First-principles data

When H atom loss from gaseous IrH(CO)$_2$ to form Ir(CO)$_2$ is calculated with ωB97M-V//ωB97X-D3(BJ) (remark: not checked against measurements; includes a large, rough spin-orbit shift), the BDE(0 K) is 2.66 eV. We ran CCSD(T)//ωB97X-D3(BJ) on F atom loss from gaseous PdF$_4$ to form PdF$_3$ (remark: not checked against measurements) and found that its BDE(0 K) is 1.46 eV. When the gas-phase dissociation InCl2(OSiMe3) → InCl(OSiMe3) + Cl is calculated with PBE0-D3(BJ)//ωB97X-D3(BJ) (remark: not checked against measurements), the BDE(0 K) is 3.69 eV. We ran PBE0-D3(BJ)//ωB97X-D3(BJ) on the dissociation of gaseous Co(CO)$_2$(NO)(N$_2$) into Co(CO)(NO)(N$_2$) and CO (remark: not checked against measurements) and found that its BDE(0 K) is 1.37 eV. When the gas-phase dissociation Ir(CO)(CNMe) → Ir(CNMe) + CO (CNMe: methyl isocyanide) is calculated with CCSD(T)//ωB97X-D3(BJ) (remark: not checked against measurements), the BDE(0 K) is 2.22 eV. We ran B2GP-PLYP-D3(BJ)//ωB97X-D3(BJ) on the gas-phase dissociation PH2(SiMe3) → PH(SiMe3) + H (remark: not checked against measurements) and found that its BDE(0 K) is 3.38 eV. We ran B2GP-PLYP-D3(BJ)//ωB97X-D3(BJ) on the gas-phase dissociation Ge(OH)(hfac) → Ge(OH) + hfac (hfac: hexafluoroacetylacetonato) (remark: not checked against measurements) and found that its BDE(0 K) is 4.42 eV. When the gas-phase dissociation MoO(OMe) → MoO + OCH3 is calculated with CCSD(T)//ωB97X-D3(BJ) (remark: not checked against measurements; some of this molecule's thresholds have a large triples correction), the BDE(0 K) is 4.62 eV. When the gas-phase dissociation Ge(OH)(OtBu) → Ge(OH) + OtBu is calculated with ωB97M-V//ωB97X-D3(BJ) (remark: not checked against measurements), the BDE(0 K) is 4.01 eV. We ran r²SCAN-D4//ωB97X-D3(BJ) on the gas-phase dissociation Ru(PhEt)(chd) → Ru(PhEt) + chd (PhEt: ethylbenzene, chd: 1,3-cyclohexadiene) (remark: not checked against measurements) and found that its BDE(0 K) is 3.75 eV. When the gas-phase dissociation TiOCl2 → TiOCl + Cl is calculated with B2GP-PLYP-D3(BJ)//ωB97X-D3(BJ) (remark: not checked against measurements), the BDE(0 K) is 4.73 eV. When the gas-phase dissociation SeO2Br → SeOBr + O is calculated with B2GP-PLYP-D3(BJ)//ωB97X-D3(BJ) (remark: not checked against measurements), the BDE(0 K) is 2.44 eV. When the dissociation of gaseous S$_2$F$_2$ into two SF fragments (parent molecule: disulfur difluoride) is calculated with B2GP-PLYP-D3(BJ)//ωB97X-D3(BJ) (remark: not checked against measurements), the BDE(0 K) is 3.20 eV. When the gas-phase dissociation Si(OMe)(OEt) → Si(OMe) + OEt is calculated with CCSD(T)//ωB97X-D3(BJ) (remark: not checked against measurements; a structure keeps a stray imaginary mode), the BDE(0 K) is 4.82 eV. We ran CCSD(T)//ωB97X-D3(BJ) on Cl atom loss from gaseous NiClBr to form NiBr (remark: not checked against measurements) and found that its BDE(0 K) is 3.76 eV. When the gas-phase dissociation AlH(NMe3) → AlH + NMe3 is calculated with CCSD(T)//ωB97X-D3(BJ) (remark: not checked against measurements), the BDE(0 K) is 0.76 eV. When the gas-phase dissociation MgH(OEt) → Mg(OEt) + H is calculated with ωB97M-V//ωB97X-D3(BJ) (remark: not checked against measurements), the BDE(0 K) is 3.09 eV. We ran B2GP-PLYP-D3(BJ)//ωB97X-D3(BJ) on the gas-phase dissociation CHF2 → CF2 + H (remark: not checked against measurements) and found that its BDE(0 K) is 2.77 eV. We ran ωB97M-V//ωB97X-D3(BJ) on Cl atom loss from gaseous ZrCl$_4$(PH$_3$) to form ZrCl$_3$(PH$_3$) (remark: not checked against measurements) and found that its BDE(0 K) is 4.66 eV. When the gas-phase dissociation SnMeBr3 → SnBr3 + CH3 is calculated with PBE0-D3(BJ)//ωB97X-D3(BJ) (remark: not checked against measurements), the BDE(0 K) is 2.67 eV. We ran PBE0-D3(BJ)//ωB97X-D3(BJ) on the gas-phase dissociation TaCl2(NMe2) → TaCl(NMe2) + Cl (remark: not checked against measurements; a ground state's spin is unsure) and found that its BDE(0 K) is 4.85 eV. When the gas-phase dissociation GaMe2I → GaMe2 + I is calculated with ωB97M-V//ωB97X-D3(BJ) (remark: not checked against measurements), the BDE(0 K) is 3.35 eV. We ran PBE0-D3(BJ)//ωB97X-D3(BJ) on the gas-phase dissociation ZnMe(NHMe) → ZnMe + NHMe (remark: not checked against measurements) and found that its BDE(0 K) is 3.09 eV. When H atom loss from gaseous Ti(O)H$_2$ to form Ti(O)H is calculated with ωB97M-V//ωB97X-D3(BJ) (remark: not checked against measurements), the BDE(0 K) is 2.57 eV.